* amorphous phase of In-Ga-Zn-O with 4:2:3 cation stoichiometry, O atom (bonded to 1 In and 2 Ga; 3.54 Å from the defect) at an O vacancy holding one H (charge -1; as H on metal; the missing O was bonded to 3 In; nearest metals In at 1.4 Å, In at 2.1 Å, In at 2.3 Å, Zn at 2.9 Å and Zn at 3.3 Å): LAK on r2SCAN geometries (remark: such values missed their lab check; a learned potential made the glass; it may ionize in a larger cell; metals trap two of the electrons, and in HSE06 such forms are almost never as stable as charge +1) C_Q(¹⁷O) 5.01 MHz
* centrosymmetric orthorhombic (Pbcn) HfO2 with In dopants on 12.5% of the metal sites and dopant-compensating vacancies on 3.12% of the O sites, stress-free, Hf28In4O62 SQS supercell, one configuration: r2SCAN+rVV10 (remark: not checked against measurements) total energy relative to the ferroelectric orthorhombic phase (Pca21) 77.0 meV per formula unit
* clean α-Al2O3(0001), etch step *AlF + HF(g) → *AlF-F + H (on 1 O) (HF splitting its H-F bond; once the site has reacted with 1 HF), 1.37 nm^2 surface supercell: HSE06-D3(BJ)//r2SCAN+rVV10 (remark: not checked against measurements) pre-reaction adsorption energy, negative for a bound state -0.64 eV, E(product) − E(separated reactants) -0.33 eV, E(lowest product found) − E(separated reactants) for the same dissociation (product bonding may differ from the equation) -0.73 eV
* [010]-tilt symmetric (104) grain boundary in WSi2 (C11b structure): PBEsol+SOC + Landauer transport (remark: the same calculation in r2SCAN missed its lab check on pure metals' clean boundaries; sensitive to the cell, as the crystal has few channels; may not be converged) RA 9.56 fΩ m², R̄ 61.3 %, ballistic Landauer conductance per unit area 0.06413 ×10¹⁵ S/m²